Computed values

According to r2SCAN+U shifted to the HSE06 gap, CaMgMnF6 (P-31c) has a refractive index at long wavelengths of 1.45, an electronic permittivity of 2.09, a refractive index at 589 nm of 1.45, a birefringence at long wavelengths of 0.025, a birefringence at 589 nm of 0.026 and a Abbe number of 92.

According to HSE06, NaSn(BF4)F2 (No. 1) has a computed band gap of 5.6 eV.

At the r²SCAN level, SrCaYBiO6 (No. 118) shows a quadrupole coupling size (Ca) of 5.82 MHz, a highest NQR line (Ca) of 1.20 MHz, a field gradient Vzz (Y) of -1.31 ×10²¹ V/m², a field gradient's asymmetry (Y) of 0.00, a field gradient Vzz (Bi) of 0.37 ×10²¹ V/m² and a field gradient's asymmetry (Bi) of 0.00.

At the r²SCAN level, CaSnGeO5 (No. 15) shows a distance to the next valence band of 0.15 eV.

According to r²SCAN, TlIrF6 (No. 166) has a distance to the next valence band of its spin of 0.41 eV.

According to r²SCAN, ordered LaNiSb0.5P0.5 (No. 187) has a mean interband ε2 from 800 to 2500 nm of 18.

At the r2SCAN+rVV10 level, C3H6O2 (No. 14) shows an electron density of states mass of 2.9 m_e, an effective density of conduction states at 300 K of 1.3e+20 per cm³, a distance to the next conduction band of 0.17 eV, a hole mass of 5.9 m_e, a hole density of states mass of 7.0 m_e and an effective density of valence states at 300 K of 4.6e+20 per cm³.

According to r²SCAN, FePd12In3 (No. 123) has a mean Bader basin volume (Fe) of 10.8 Å³, a mean Bader basin volume (Pd) of 16.2 Å³ and a mean Bader basin volume (In) of 14.6 Å³.

At the r2SCAN+U level, CsSrCrF6 (No. 74) shows an electron effective mass of 2.40 m_e.

At the r²SCAN level, Sr4In3 (No. 148) shows a nearest neighbours (Sr–In) of 3.33 Å and a nearest neighbours (Sr–Sr) of 3.54 Å.

At the r²SCAN level, AgBi2RuO6 (No. 146) shows a nearest neighbours (Ru–O) of 1.95 Å, a nearest neighbours (Ag–O) of 2.24 Å and a nearest neighbours (Bi–O) of 2.31 Å.

At the r2SCAN+rVV10 level, KAuCl2 (R-3m) shows a computed least direct gap with spin-orbit coupling of 3.82 eV.

According to r²SCAN, PdAg7 (No. 225) has an interband ε2 (3 eV) of 3.6 and an interband ε2 (5 eV) of 4.2.

At the r²SCAN level, TiNi4Pt3 (No. 139) shows a reflectance (450 nm) of 67 %, a reflectance (550 nm) of 65 %, a reflectance (633 nm) of 67 % and a reflectance (650 nm) of 67 %.

At the HSE06 level, Zn2VO4 (P4122) shows a sizes of the largest moments within atomic spheres (V) of 0.79 μB.

At the HSE06 level, Cs2Mo5O16 (No. 15) shows a computed band gap of 4.4 eV.

According to r2SCAN+U, Rb2MoF6 (No. 164) has an electron density of states mass of 6.8 m_e, an effective density of conduction states at 300 K of 4.4e+20 per cm³, a distance to the next conduction band of its spin of 3.44 eV, a distance to the conduction bottom of the other spin of 1.04 eV, a hole mass of 15 m_e and a hole density of states mass of 12 m_e.

According to r²SCAN, ScAg2Ga2 (No. 166) has a formation energy of -0.2 eV/atom.

At the r²SCAN level, CaMgCu2Ga2 (No. 164) shows an absorption of a small sphere in water (400 to 700 nm) of 19 μm²/μm³ and an absorption of a small sphere in water (700 to 1350 nm) of 2.8 μm²/μm³.

According to r²SCAN, ZrAl2B28 (No. 1) has a volume of 8 Å³/atom.

At the r²SCAN level, SrIrPdGaSn (No. 129) shows a states at Fermi level with spin-orbit coupling of 0.46 per eV per atom.

At the r²SCAN level, EuCuGa3 (I4mm) shows an interband ε2 (0.5 eV) of 114, an interband ε2 (0.75 eV) of 60, an interband ε2 (1 eV) of 29, an interband ε2 (1.25 eV) of 23, an interband ε2 (1.5 eV) of 20 and an interband ε2 (2 eV) of 22.

According to r²SCAN, SrIr2Al9 (No. 141) has a shear modulus of 56.5 GPa, a Young's modulus of 145 GPa, a Poisson ratio of 0.29, a density of 5.87 g/cm³, a hydrostatic bulk modulus of 113 GPa and a universal anisotropy index of 0.16.

According to r2SCAN+U, KPb2MoF8 (No. 10) has an electron density of states mass of 1.0 m_e, an effective density of conduction states at 300 K of 2.5e+19 per cm³, a distance to the next conduction band of its spin of 0.69 eV, a hole mass of 13 m_e, a hole density of states mass of 13 m_e and an effective density of valence states at 300 K of 1.2e+21 per cm³.